Computed values

When the (0001) Sn$_{3}$Pd$_{2}$ surface (space group P6$_{3}$/mmc) (19.5 Å thick film) is calculated with WC (remark: doubtful: it includes the strain energy of another functional's geometry), the surface energy per unit area is 0.96 J/m2. When the (100) NbLaPO surface (space group P4/nmm) (12.0 Å thick film) is calculated with DFT-HSE06 (remark: doubtful: it includes the strain energy of another functional's geometry), the surface energy per unit area is 1.41 J/m2. When the (001) AlCaF$_{6}$ surface (space group Fm-3m) (8.1 Å thick film) is calculated with r2SCAN-L (remark: doubtful: it includes the strain energy of another functional's geometry), the surface energy per unit area is 0.34 J/m2. When the (101) surface of Ag2HgBr4 (space group I-42m) (5.4 Å film) is calculated with DFT (LDA) (remark: doubtful: it includes the strain energy of another functional's geometry), the surface energy per unit area is 0.18 J/m2. We ran HISS on the (10-10) Ag$_{2}$RhMg$_{3}$ surface (space group P-3m1) (3.9 Å thick film) (remark: doubtful: it includes the strain energy of another functional's geometry) and found that its surface energy per unit area is 1.02 J/m2. When the (10-10) Bi$_{2}$BaLi$_{4}$ surface (space group R-3m) (5.6 Å thick film) is calculated with DFT (LDA) (remark: doubtful: it includes the strain energy of another functional's geometry), the surface energy per unit area is 0.62 J/m2. We ran DFT (LDA) on the (010) surface of orthorhombic Cu2GeSe3 (space group Imm2) (17.5 Å film) (remark: doubtful: it includes the strain energy of another functional's geometry) and found that its surface energy per unit area is 0.44 J/m2. When the (110) surface of MnRhNiGa (space group F-43m) (4.2 Å film) is calculated with r2SCAN+rVV10 (remark: doubtful: it includes the strain energy of another functional's geometry), the surface energy per unit area is 2.02 J/m2. When the (11-20) Ta$_{3}$AsP$_{2}$ surface (space group P-6m2) (5.0 Å thick film) is calculated with DFT-HSE06 (remark: doubtful: it includes the strain energy of another functional's geometry), the surface energy per unit area is 2.39 J/m2. When the (010) dithallium tritelluride surface (space group C2/c) (12.9 Å thick film) is calculated with DFT-r2SCAN, the surface energy per unit area is 0.21 J/m2. When the (0001) Pb$_{3}$Ba surface (space group R-3m) (22.9 Å thick film) is calculated with DFT-r2SCAN, the surface energy per unit area is 0.36 J/m2. We ran MS0 on the (010) strontium metavanadate surface (space group C2/m) (3.6 Å thick film) (remark: doubtful: it includes the strain energy of another functional's geometry) and found that its surface energy per unit area is 0.50 J/m2. When the (100) surface plane of orthorhombic Al2CuPtRu2 (space group Cmmm) (8.3 Å film) is calculated with WC (remark: doubtful: it includes the strain energy of another functional's geometry), the surface energy per unit area is 2.32 J/m2. When the (010) surface of Zr6IrCu5 (space group Cmmm) (6.8 Å film) is calculated with DFT-r2SCAN (remark: doubtful: the cells may differ in a second way, such as a distortion that only some of them made, so their differences needn't come from the stated change), the surface energy per unit area is 1.80 J/m2. We ran PET-MAD-S 1.6 (machine-learned potential) on the (110) surface of Ru3GeSi2 (space group P4/mmm) (6.2 Å film) and found that its surface energy per unit area is 1.72 J/m2. When the (100) tritin tetroxide surface (space group Pbam) (7.3 Å thick film) is calculated with PET-OMAD-S (machine-learned potential), the surface energy per unit area is 0.24 J/m2. We ran PET-MAD-S 1.6 (machine-learned potential) on the (11-20) Hf$_{2}$CSe surface (space group P6$_{3}$/mmc) (6.8 Å thick film) and found that its surface energy per unit area is 2.20 J/m2. We ran EAM (force field) on the (110) surface of Fe4Pt4Ni (space group I4/mmm) (11.4 Å film) and found that its surface energy per unit area is 2.49 J/m2. When the (11-20) Cu$_{2}$AuLa surface (space group R3m) (8.6 Å thick film) is calculated with DFT-HSE06 (remark: doubtful: it includes the strain energy of another functional's geometry), the surface energy per unit area is 1.01 J/m2. We ran optPBE-vdW on the (11-20) Bi$_{2}$ZnO$_{6}$ surface (space group P-31m) (10.9 Å thick film) (remark: doubtful: it includes the strain energy of another functional's geometry) and found that its surface energy per unit area is 0.93 J/m2. We ran DFT-HSE06 on the (010) surface of Sc6Sb3AsSe2 (space group C2/m) (11.8 Å film) (remark: doubtful: it includes the strain energy of another functional's geometry) and found that its surface energy per unit area is 0.94 J/m2. When the (11-20) TlBaAs surface (space group P3m1) (4.6 Å thick film) is calculated with optB88-vdW (remark: doubtful: it includes the strain energy of another functional's geometry), the surface energy per unit area is 0.57 J/m2. We ran CHGNet 0.3.0 (machine-learned potential) on the (100) surface of LuVO3 (space group Pnma) (8.3 Å film) and found that its surface energy per unit area is 0.92 J/m2. We ran DFT-r2SCAN on the (10-10) YLaP$_{2}$ surface (space group R-3m) (10.6 Å thick film) and found that its surface energy per unit area is 1.73 J/m2. We ran DFT-PBEsol on the (010) ordered Cs$_{0.5}$Rb$_{0.5}$InO surface (space group Cm) (7.1 Å thick film) (remark: doubtful: the cells may differ in a second way, such as a distortion that only some of them made, so their differences needn't come from the stated change) and found that its surface energy per unit area is 0.25 J/m2. When the (100) FeScC$_{2}$ surface (space group P4/nmm) (5.0 Å thick film) is calculated with DFT-HSE06 (remark: doubtful: it includes the strain energy of another functional's geometry), the surface energy per unit area is 1.68 J/m2. When the (101) ordered InAs$_{0.5}$Sb$_{0.5}$ surface (space group P4/nmm) (8.5 Å thick film) is calculated with DFT-r2SCAN, the surface energy per unit area is 0.38 J/m2. We ran DFT-r2SCAN on the (10-10) surface of YScN2 (space group R-3m) (4.8 Å film) and found that its surface energy per unit area is 3.07 J/m2. We ran HISS on the (10-11) Cu$_{3}$Si$_{2}$ surface (space group R-3m) (6.9 Å thick film) (remark: doubtful: it includes the strain energy of another functional's geometry) and found that its surface energy per unit area is 1.19 J/m2. When the (10-10) BiCuYb surface (space group P6$_{3}$mc) (7.9 Å thick film) is calculated with DFT-r2SCAN, the surface energy per unit area is 1.00 J/m2. We ran r2SCAN+SOC on the (100) surface of Rh2O3 (space group Pbcn) (7.2 Å film) (remark: doubtful: it includes the strain energy of another functional's geometry) and found that its surface energy per unit area is 1.59 J/m2. We ran DFT-r2SCAN on the (11-20) surface of GaBAs2 (space group P3m1) (11.0 Å film) and found that its surface energy per unit area is 0.40 J/m2.